First-principles data

LuPo (Fm-3m) by GGA-PBEsol -> density of states within about 0.2 eV of the Fermi energy 0.676 states/eV per atom, average v_F 6.878 10⁵ m/s
CaPb4S5 (I4/m, no. 87) by PET-OMat-S (machine-learned potential) -> bulk modulus 53 GPa
C14H14Cl2HgN2O (P-1, no. 2), at 3 GPa by r2SCAN+D3(BJ) (remark: doubtful: the cell isn't fully relaxed) -> electron effective mass m* 2.39 m_0
A15 Ta3Au, -2% biaxial strain in the (111) plane by EAM (force field) -> total energy per atom referenced to zero strain 7.838 meV atom⁻¹, average in-plane stress (σ_xx + σ_yy)/2 (tensile > 0) -3.288 GPa
FrCrSe2 (R-3m) by DD-r2SCANH -> max. atomic spin moment m_s 3.233 μ_B
ordered Li2Sn0.5Si0.5S3 (P1, no. 1), +1.5% uniaxial strain along [100] by r²SCAN -> E_onset (α = 10 μm⁻¹) 3.186 eV, reflectance (589 nm) 15.76 %, RI at 589 nm 2.317, optical extinction coefficient at a wavelength of 589 nm 0.000, RI at 193 nm 2.375, optical extinction coefficient at a wavelength of 193 nm 1.180
WO3 (Pm-3m), +1.5% shear strain between [110] and [001] by r2SCAN0 -> calculated bandgap energy 2.64 eV [experiment: unstrained WO3 (γ, monoclinic I): band gap 2.6 eV (298 K)]
BaCaPb (Pnma, no. 62), -1.5% biaxial strain in the (100) plane by r²SCAN -> calculated bandgap energy 0.50 eV